Computed values

r²SCAN run on Mo2WV2 [#166], (0001) surface, 17.7 Å thick film finished: mean distance to the closest neighbouring atom = 2.563 angstrom, z_max − z_min of the slab's atomic positions = 16.38 angstrom, shortest interatomic distance = 2.354 angstrom
GGA-PBEsol run on TiVAl2, (100) film, about 8 Å thick ({110} on the underlying tetragonal axes), with In for the outermost Al finished: mean distance to the closest neighbouring atom = 2.687 angstrom, height difference Δz between the highest and lowest atoms = 6.357 angstrom, separation between a replacement atom and the closest atom in the rest of the thin film = 2.762 angstrom
HSE06 run on CrNa2F4 [#14], (010) surface, 4.7 Å thick film finished: mean distance to the closest neighbouring atom = 2.036 angstrom, z_max − z_min of the slab's atomic positions = 2.758 angstrom, shortest interatomic distance = 1.951 angstrom
HSE06+D3 run on WMoSSe3 [P21/m], sheet, 4 layers finished: mean distance to the closest neighbouring atom = 2.446 angstrom, height difference Δz between the highest and lowest atoms = 22.82 angstrom, average layer-to-layer distance = 6.498 angstrom
r²SCAN run on Co2PdNi4 [R-3m], (11-20) surface, 3.8 Å film finished: mean distance to the closest neighbouring atom = 2.349 angstrom, z_max − z_min of the slab's atomic positions = 2.899 angstrom, shortest interatomic distance = 2.242 angstrom
r²SCAN run on Al6CuAgNi2 [#156], (11-20) surface, 4.1 Å thick film finished: mean distance to the closest neighbouring atom = 2.440 angstrom, z_max − z_min of the slab's atomic positions = 2.583 angstrom, shortest interatomic distance = 2.391 angstrom
r²SCAN run on NiIr3 [#187], (11-20) surface, 4.0 Å thick film finished: mean distance to the closest neighbouring atom = 2.430 angstrom, z_max − z_min of the slab's atomic positions = 2.461 angstrom, shortest interatomic distance = 2.322 angstrom
r²SCAN run on HfB12 [#225], (001) surface, 11.0 Å thick film finished: mean distance to the closest neighbouring atom = 1.743 angstrom, z_max − z_min of the slab's atomic positions = 9.713 angstrom, shortest interatomic distance = 1.637 angstrom
GGA-PBEsol run on Sn5Mg [#189], (10-10) surface, 9.8 Å thick film finished: mean distance to the closest neighbouring atom = 3.054 angstrom, z_max − z_min of the slab's atomic positions = 7.609 angstrom, shortest interatomic distance = 3.034 angstrom
r²SCAN run on CuIrLaCa [#38], (010) surface, 10.1 Å thick film finished: mean distance to the closest neighbouring atom = 2.742 angstrom, z_max − z_min of the slab's atomic positions = 8.379 angstrom, shortest interatomic distance = 2.512 angstrom
r²SCAN run on NiMoAs [#189], (10-10) surface, 5.2 Å thick film finished: mean distance to the closest neighbouring atom = 2.380 angstrom, z_max − z_min of the slab's atomic positions = 3.983 angstrom, shortest interatomic distance = 2.263 angstrom
GGA-PBEsol run on NiFe2B [#62], (010) surface, 9.8 Å thick film finished: mean distance to the closest neighbouring atom = 2.024 angstrom, z_max − z_min of the slab's atomic positions = 8.755 angstrom, shortest interatomic distance = 1.986 angstrom
GGA-PBEsol run on Au3In3BiSb2 [P3m1], (11-20) surface, 6.9 Å film finished: mean distance to the closest neighbouring atom = 2.761 angstrom, z_max − z_min of the slab's atomic positions = 5.383 angstrom, shortest interatomic distance = 2.668 angstrom
r²SCAN run on Nb5Co [Cmmm], (010) surface, 13.3 Å film finished: mean distance to the closest neighbouring atom = 2.666 angstrom, z_max − z_min of the slab's atomic positions = 11.12 angstrom, shortest interatomic distance = 2.538 angstrom
HSE06 run on BeCd2O3 [Cmc21], (110) surface, 10.0 Å film finished: mean distance to the closest neighbouring atom = 1.797 angstrom, z_max − z_min of the slab's atomic positions = 9.390 angstrom, shortest interatomic distance = 1.609 angstrom
r²SCAN run on Bi2Sr3O [#63], (110) surface, 7.5 Å thick film finished: mean distance to the closest neighbouring atom = 2.610 angstrom, z_max − z_min of the slab's atomic positions = 6.783 angstrom, shortest interatomic distance = 2.217 angstrom
r²SCAN run on Sc3SnO [P4/mbm], (100) surface, 12.3 Å film finished: mean distance to the closest neighbouring atom = 2.330 angstrom, z_max − z_min of the slab's atomic positions = 11.65 angstrom, shortest interatomic distance = 2.010 angstrom
GGA-PBEsol run on ZrTe, (110) thin film, ca. 10 Å thick, outermost tellurium exchanged for selenium finished: mean distance to the closest neighbouring atom = 2.790 angstrom, height difference Δz between the highest and lowest atoms = 9.467 angstrom, separation between a replacement atom and the closest atom in the rest of the thin film = 2.663 angstrom
r²SCAN run on PdS [#131], (101) surface, 6.0 Å thick film finished: mean distance to the closest neighbouring atom = 2.301 angstrom, z_max − z_min of the slab's atomic positions = 3.990 angstrom, shortest interatomic distance = 2.281 angstrom
r²SCAN run on Rh2W [#141], (001) surface, 11.5 Å thick film finished: mean distance to the closest neighbouring atom = 2.619 angstrom, z_max − z_min of the slab's atomic positions = 9.555 angstrom, shortest interatomic distance = 2.564 angstrom
r²SCAN run on ordered CdSe0.5Te0.5 [#31], (100) surface, 4.5 Å thick film finished: mean distance to the closest neighbouring atom = 2.636 angstrom, z_max − z_min of the slab's atomic positions = 2.980 angstrom, shortest interatomic distance = 2.583 angstrom
r²SCAN run on Ti2NbGe2 [P4/mbm], (100) surface, 13.6 Å film finished: mean distance to the closest neighbouring atom = 2.587 angstrom, z_max − z_min of the slab's atomic positions = 12.30 angstrom, shortest interatomic distance = 2.532 angstrom
r²SCAN run on In3Ga2AsSb4 [Cm], (010) surface, 4.4 Å film finished: mean distance to the closest neighbouring atom = 2.600 angstrom, z_max − z_min of the slab's atomic positions = 3.335 angstrom, shortest interatomic distance = 2.435 angstrom
r²SCAN run on SrMgAg [P4/nmm], (100) surface, 6.8 Å film finished: mean distance to the closest neighbouring atom = 3.001 angstrom, z_max − z_min of the slab's atomic positions = 4.532 angstrom, shortest interatomic distance = 2.796 angstrom
r²SCAN run on Pt2Pd3Cu [P4/mmm], (110) surface, 5.8 Å film finished: mean distance to the closest neighbouring atom = 2.637 angstrom, z_max − z_min of the slab's atomic positions = 4.019 angstrom, shortest interatomic distance = 2.533 angstrom
HSE06 run on FrAuSe [Cmcm], (100) surface, 3.6 Å film finished: mean distance to the closest neighbouring atom = 2.807 angstrom, z_max − z_min of the slab's atomic positions = 0.000 angstrom, shortest interatomic distance = 2.451 angstrom
r²SCAN run on Zr4HfC4N [#139], (110) surface, 7.0 Å thick film finished: mean distance to the closest neighbouring atom = 2.267 angstrom, z_max − z_min of the slab's atomic positions = 4.692 angstrom, shortest interatomic distance = 2.156 angstrom
r²SCAN run on Ti4CoPd [P4/mmm], (101) surface, 11.4 Å film finished: mean distance to the closest neighbouring atom = 2.558 angstrom, z_max − z_min of the slab's atomic positions = 10.44 angstrom, shortest interatomic distance = 2.266 angstrom
HSE06 run on Ba4SiCl4 [#12], (110) surface, 13.2 Å thick film finished: mean distance to the closest neighbouring atom = 3.061 angstrom, z_max − z_min of the slab's atomic positions = 12.63 angstrom, shortest interatomic distance = 2.947 angstrom
r²SCAN run on CaLaZnIn [F-43m], (110) surface, 10.7 Å film finished: mean distance to the closest neighbouring atom = 3.182 angstrom, z_max − z_min of the slab's atomic positions = 8.301 angstrom, shortest interatomic distance = 3.093 angstrom
r²SCAN run on NiVGe [#11], (001) surface, 6.7 Å thick film finished: mean distance to the closest neighbouring atom = 2.520 angstrom, z_max − z_min of the slab's atomic positions = 5.014 angstrom, shortest interatomic distance = 2.504 angstrom
HSE06 run on SnSrRb2Te4 [#121], (100) surface, 13.0 Å thick film finished: mean distance to the closest neighbouring atom = 3.054 angstrom, z_max − z_min of the slab's atomic positions = 11.92 angstrom, shortest interatomic distance = 2.756 angstrom